Calculations on CdInSbTe (01-18) (space group R3m, #160) with HSE06, as a correction to r2SCAN+rVV10 yield an IP (HSE06, most stable facet) of 5.13 eV and a depth of the HSE06 conduction band minimum below the vacuum level of 4.13 eV.
Calculations on Rb2GeS3 (1 1 -1) (space group C2/m, #12) with HSE06, as a correction to r2SCAN+rVV10 (remark: about 0.7 eV more on a face of like energy) yield an IP (HSE06, most stable facet) of 5.25 eV and a depth of the HSE06 conduction band minimum below the vacuum level of 1.82 eV.
Calculations on Cu2HgIn2S5 (0 1 0) (space group Cm, #8) with HSE06, as a correction to r2SCAN+rVV10 yield an IP (HSE06, most stable facet) of 5.54 eV and a depth of the HSE06 conduction band minimum below the vacuum level of 4.65 eV.
Calculations on the (110) surface of Zn4TeSe2S (space group I-42m) with HSE06, as a correction to r2SCAN+rVV10 yield an IP (HSE06, most stable facet) of 6.12 eV and a depth of the HSE06 conduction band minimum below the vacuum level of 3.60 eV.
With HSE06, as a correction to r2SCAN+rVV10, we obtain for the (010) surface of MgZnS2 (space group Pna21) an IP (HSE06, most stable facet) of 7.01 eV and a depth of the HSE06 conduction band minimum below the vacuum level of 2.93 eV.
Calculations on the (201) surface of CaDy2Te4 (space group C2/m) with HSE06, as a correction to r2SCAN (remark: about 0.4 eV less on a face of like energy; 4f levels left out) yield an IP (HSE06, most stable facet) of 5.65 eV and a depth of the HSE06 conduction band minimum below the vacuum level of 4.07 eV.
Calculations on Ag4Hg3Sn2Se9 (1 0 -1) (space group P1, #1) with HSE06, as a correction to r2SCAN+rVV10 yield an IP (HSE06, most stable facet) of 5.57 eV and a depth of the HSE06 conduction band minimum below the vacuum level of 4.71 eV.
With HSE06, as a correction to r2SCAN+rVV10, we obtain for the (1 0 0) face of RhAs2 (rhodium diarsenide) (space group P21/c, #14) an IP (HSE06, most stable facet) of 5.21 eV and a depth of the HSE06 conduction band minimum below the vacuum level of 4.50 eV.
With HSE06, as a correction to r2SCAN+rVV10, we obtain for defect chalcopyrite zinc indium selenide (1 0 0) (remark: about 0.4 eV less on a face of like energy) an IP (HSE06, most stable facet) of 6.91 eV and a depth of the HSE06 conduction band minimum below the vacuum level of 4.97 eV.
With HSE06, as a correction to r2SCAN+rVV10, we obtain for the (001) surface of RbSmGeSe4 (space group P212121) (remark: 4f levels left out) an IP (HSE06, most stable facet) of 4.13 eV and a depth of the HSE06 conduction band minimum below the vacuum level of 1.68 eV.
With HSE06, as a correction to r2SCAN+rVV10, we obtain for Y3Ge6N11 (1 0 0) (space group P4bm, #100) (remark: a learned potential puts a cut that couldn't be used 0.32 J/m² lower; the crystal distorts in a learned potential) an IP (HSE06, most stable facet) of 5.03 eV and a depth of the HSE06 conduction band minimum below the vacuum level of 0.96 eV.
Calculations on Zn3TeS2 (1 0 0) (space group Cmc21, #36) with HSE06, as a correction to r2SCAN+rVV10 yield an IP (HSE06, most stable facet) of 6.28 eV and a depth of the HSE06 conduction band minimum below the vacuum level of 3.29 eV.
Calculations on CuGaSnS4 (1 0 0) (space group I-4, #82) with HSE06, as a correction to r2SCAN+rVV10 (remark: a learned potential puts a cut that couldn't be used 0.06 J/m² lower) yield an IP (HSE06, most stable facet) of 6.68 eV and a depth of the HSE06 conduction band minimum below the vacuum level of 4.37 eV.
Calculations on the (311) surface of GeSi7 (space group P-43m) with HSE06, as a correction to r2SCAN+rVV10 yield an IP (HSE06, most stable facet) of 5.14 eV and a depth of the HSE06 conduction band minimum below the vacuum level of 4.18 eV.
With HSE06, as a correction to r2SCAN+rVV10, we obtain for Sr2Zn3As2O2 (1 0 5) (space group I4/mmm, #139) an IP (HSE06, most stable facet) of 4.09 eV and a depth of the HSE06 conduction band minimum below the vacuum level of 2.60 eV.
Calculations on the (110) surface of chalcopyrite CuInS2 (space group I-42d) with HSE06, as a correction to r2SCAN+rVV10 yield an IP (HSE06, most stable facet) of 5.85 eV and a depth of the HSE06 conduction band minimum below the vacuum level of 4.45 eV. As measured, CuInS2 (I-42d) has an ionisation energy of 5.05 eV. As measured, CuInS2 (chalcopyrite, I-42d) has an electron affinity of 4.04 eV.